When rutile TiO2 with 2 Ga for Ti and 1 W for Ti in 16 formula units (lowest arrangement found, stress-free, space group Fmm2, the ideal rutile cell's axes a ≤ b) is calculated with LDA (remark: the same calculation in PBEsol on the r2SCAN+rVV10 structure missed its lab check), the a-axis high-frequency permittivity ε∞ is 6.88, the ε∞ (E ∥ b) is 6.88 and the high-frequency dielectric constant along c is 8.12.
We ran LDA on layered perovskite Sr₄Ti₃O₁₀ (Ruddlesden-Popper) with 1 K in place of Sr and 1 Ta in place of Ti for every 2 formula units (most stable ordering found, fully relaxed to zero stress, space group C2, a ≤ b in the undistorted Ruddlesden-Popper cell) (remark: the same calculation in PBEsol on the r2SCAN+rVV10 structure missed its lab check) and found that its a-axis high-frequency permittivity ε∞ is 5.48, its ε∞ (E ∥ b) is 5.48 and its high-frequency dielectric constant along c is 5.08.
We ran PBEsol on r2SCAN+rVV10 geometries on a (111)-oriented BaTiO₃/CaTiO₃ perovskite superlattice (period of 3 + 1 cation planes, relaxed to zero stress, space group P1, axes apc ≤ bpc ≤ cpc) (remark: this method missed its lab check) and found that its a-axis high-frequency permittivity ε∞ is 6.20, its ε∞ (E ∥ b) is 6.17 and its high-frequency dielectric constant along c is 5.51.
When perovskite BaTiO₃:La,Ga (1 La_Ba + 1 Ga_Ti per 8 f.u.) (stress-free crystal modeled by one SQS with R3m symmetry, pseudocubic lattice constants a ≤ b ≤ c) is calculated with PBEsol on r2SCAN+rVV10 geometries (remark: this method missed its lab check), the a-axis high-frequency permittivity ε∞ is 5.99, the ε∞ (E ∥ b) is 5.99 and the high-frequency dielectric constant along c is 5.99.
When Ruddlesden-Popper Sr5Ti4O13 with 2 Sn for Ti in 2 formula units (lowest arrangement found, stress-free, space group Cc, the ideal Ruddlesden-Popper cell's axes a ≤ b) is calculated with LDA (remark: the same calculation in PBEsol on the r2SCAN+rVV10 structure missed its lab check), the a-axis high-frequency permittivity ε∞ is 5.36, the ε∞ (E ∥ b) is 5.36 and the high-frequency dielectric constant along c is 5.17.
We ran PBEsol on r2SCAN+rVV10 geometries on Zn-substituted perovskite SrHfO₃ (1 Zn on Sr sites per 8 formula units) (stress-free cell, Pm, pseudocubic setting with a ≤ b ≤ c) (remark: this method missed its lab check) and found that its a-axis high-frequency permittivity ε∞ is 4.52, its ε∞ (E ∥ b) is 4.42 and its high-frequency dielectric constant along c is 4.45.
We ran PBEsol on r2SCAN+rVV10 geometries on perovskite BaTiO3 with 2 La for Ba and 2 Ga for Ti in 8 formula units (one quasi-random cell, stress-free, space group Cm, pseudocubic axes a ≤ b ≤ c) (remark: this method missed its lab check) and found that its a-axis high-frequency permittivity ε∞ is 6.01, its ε∞ (E ∥ b) is 5.90 and its high-frequency dielectric constant along c is 5.90.
When perovskite-phase BaZrO₃ with 1 yttrium and 1 niobium co-substituted for zirconium in every 8 formula units (lowest-energy configuration found, zero stress, space group P4/m, pseudocubic axes with a ≤ b ≤ c) is calculated with PBEsol on r2SCAN+rVV10 geometries (remark: this method missed its lab check), the a-axis high-frequency permittivity ε∞ is 4.94, the ε∞ (E ∥ b) is 4.94 and the high-frequency dielectric constant along c is 4.97.
We ran PBEsol on rock-salt SrO with 1 Mg for Sr in 16 formula units (stress-free, space group R3m, pseudocubic axes a ≤ b ≤ c) (remark: the same calculation in PBEsol on the r2SCAN+rVV10 structure missed its lab check) and found that its a-axis high-frequency permittivity ε∞ is 3.86, its ε∞ (E ∥ b) is 3.86 and its high-frequency dielectric constant along c is 3.86.
We ran LDA on 8-formula-unit perovskite BaTiO₃ cell containing 2 K substituted for Ba and 1 vacant O site (most favorable arrangement found, cell and ions relaxed, space group Cm (No. 8), referred to pseudo-cubic axes a ≤ b ≤ c) (remark: the same calculation in PBEsol on the r2SCAN+rVV10 structure missed its lab check) and found that its a-axis high-frequency permittivity ε∞ is 6.14, its ε∞ (E ∥ b) is 6.14 and its high-frequency dielectric constant along c is 5.62.
When the perovskite phase of LaLuO₃ ((111) film at 0% biaxial strain, space group Pnma, pseudocubic axes a ≤ b ≤ c) is calculated with PBEsol (remark: the same calculation in PBEsol on the r2SCAN+rVV10 structure missed its lab check), the a-axis high-frequency permittivity ε∞ is 4.72, the ε∞ (E ∥ b) is 4.72 and the high-frequency dielectric constant along c is 4.51.
When a rutile TiO₂ supercell (16 formula units) with 1 Zn substituting for Ti and 2 F for O (lowest-energy configuration found, zero stress, space group C2/m, axes of the ideal rutile cell with a ≤ b) is calculated with PBEsol on r2SCAN+rVV10 geometries (remark: this method missed its lab check), the a-axis high-frequency permittivity ε∞ is 6.77, the ε∞ (E ∥ b) is 6.77 and the high-frequency dielectric constant along c is 8.14.